At the DD-PBE0 on HSE06 geometries level, the N$_\text{i}$-Bi$_\text{Si}$ complex in diamond cubic Si (charge +1, spin 1/2, about Cs symmetry, nucleus: Si with 1 N at 1.76 Å and 3 Si at 2.33 to 2.41 Å, 3.08 Å from the atom with the most spin) (remark: sensitive to the k-mesh; the isotropic part lacks core polarization) shows a Si-29 contact hyperfine constant of -55.2 MHz and an anisotropic part b of the silicon-29 hyperfine interaction (where A∥ = a + 2b) of -3.28 MHz.
At the HSE06 level, P on Si's site next to interstitial H in 3C-SiC in F-43m (3C polytype, charge +1, spin 1/2, about C3v symmetry, nucleus: Si with 4 C at 1.87 to 1.92 Å, 3.15 Å from the atom with the most spin, mean of 6 alike) (remark: this charge is never the stable one; the isotropic part lacks core polarization) shows a Si-29 contact hyperfine constant of -7.35 MHz and an anisotropic part b of the silicon-29 hyperfine interaction (where A∥ = a + 2b) of -1.55 MHz.